Computed values

CdF2 (cadmium fluoride) in Pnma
functional: DFT-PBEsol
highest phonon frequency at q = 0 for the cell used in the calculation: 397.1 1/cm

LiAlTe2 (lithium aluminum telluride) in P3m1
functional: vdW-DF3-opt1
highest phonon frequency at q = 0 for the cell used in the calculation: 367.0 1/cm

ZnTiN2 (zinc titanium nitride) in P3m1
functional: r2SCAN+D3(BJ)-ATM
highest phonon frequency at q = 0 for the cell used in the calculation: 719.1 1/cm

Mg3NiO4 in Pm-3m, +1.5% uniaxial strain along [110]
functional: DFT-PBEsol
highest phonon frequency at q = 0 for the cell used in the calculation: 548.3 1/cm
largest local magnetic moment (spin contribution): 1.286 μB
strain energy per atom: 1.827 meV/atom
uniaxial tensile stress (negative in compression): 4.231 GPa